First-principles data

GGA-PBE run on CoNiSnSi (space group P4mm, #99), (110) face, 9.1-Å-thick slab finished: density of states N(E) averaged over approximately EF ± 0.2 eV = 0.778 states/eV per atom
rev-vdW-DF2 run on CrAsBr (space group P3m1, #156), Se_Br center, 1 out of 9 finished: cell length a = 3.564 Å, unit cell dimension c = 5.732 Å, doped-site bond distance d_avg, averaged over the 3 nearest neighbours = 2.412 Å, atomic volume change ΔΩ/Ω0 = -3.513 %
HSE run on L12 Pd3Sn (space group Pm-3m), (111) surface, 6.9 Å film finished: theoretical energy gap = 0.0 eV
PET-OMAD-S (machine-learned potential) run on Pb2Sn2SeS3 (space group Fmm2, #42) (remark: doubtful: the cell and its end members may not have kept one structure) finished: mixing energy relative to PbSnS2 and PbSnSe2 in the Pmm2 structure = 2.280 meV atom⁻¹